ordered In0.5Al0.5GaO3 (Cm) by SevenNet-0 (machine-learned potential) → E_f -2.1 eV per atom